Calculated properties

When AgAlSTe in I212121, No. 24 is calculated with r²SCAN, the a is 5.895 angstrom, the length of lattice vector b is 6.285 angstrom, the c is 11.07 angstrom, the mass per unit volume is 4.769 g/cm^3, the mean NN distance is 2.451 angstrom and the average nearest-neighbor distance around Ag (CN = 4) is 2.716 angstrom. We ran optPBE-vdW on AgCuIn2Se2Te2 in C2, No. 5 and found that its heat of formation is -0.3 eV/atom. When CoAl2 in I4/mmm (on the lattice of RuAl2) is calculated with PBEsol, the D(E) averaged from about 0.2 eV below to about 0.2 eV above EF is 0.589 states/eV per atom and the average Fermi velocity is 2.772 10⁵ m/s. We ran r²SCAN+D3(BJ)-ATM on LaSc2Ga3 intermetallic in P4/mmm, No. 123 and found that its D(E) averaged from about 0.2 eV below to about 0.2 eV above EF is 0.447 states/eV per atom.